DFT (r2SCAN) predicts that the barium aluminum titanium oxide BaAl₂TiO₆ (space group R3, rhombohedral) (R3 configuration, 33% heteroatomic pairs) has an E_rel (reference: R3̄ ordering, 67% unlike pairs) of 66.04 meV per atom.
DFT (LDA) predicts that the scandium indium gallium oxide Sc₂InGaO₆ (space group R3̄, rhombohedral) (R3̄ configuration, 33% heteroatomic pairs) (remark: doubtful: it includes the strain energy of another functional's geometry) has an E_rel (reference: R3̄ ordering, 67% unlike pairs) of -11.15 meV per atom.
DFT (LDA) gives Ag₂TeCl₆ (space group R3, rhombohedral) (R3 configuration, 33% heteroatomic pairs) (remark: doubtful: it includes the strain energy of another functional's geometry) an E_rel (reference: R3̄ ordering, 67% unlike pairs) of 40.41 meV per atom.
TM gives BaGa2GeO6 (space group R3) (R3 order with 33% unlike pairs) (remark: doubtful: it includes the strain energy of another functional's geometry) an E_rel (reference: R3̄ ordering, 67% unlike pairs) of 82.49 meV per atom.
PET-OMat-S (machine-learned potential) gives the titanium tin telluride TiSn₂Te₆ (space group R3̄, rhombohedral) (R3 configuration, 33% heteroatomic pairs) (remark: doubtful: it includes the strain energy of another functional's geometry) an E_rel (reference: R3̄ ordering, 67% unlike pairs) of 8.993 meV per atom.